Formula; Symmetry; Case; Functional; Work function [eV]
AuCa5Zn4; P4/mmm, tetragonal; (110) surface, 7.6 Å slab; HSE06; 3.00